## amorphous SiO2, one Cl2 molecule, at one cell's bottleneck, in a ring of 9 Si and 9 O atoms, centred 2.13 Å from the nearest atom of the undisturbed glass, closest contact Cl to O 2.70 Å
PBE0-D3(BJ) on r2SCAN+rVV10 geometries results
remark: not checked against measurements; a learned potential made the glass
Ea for permeation (highest transition state on the easiest route through the glass vs. the free gas): 1.41 eV
migration energy Em (deepest site to the peak of the lowest-barrier path across the glass): 2.00 eV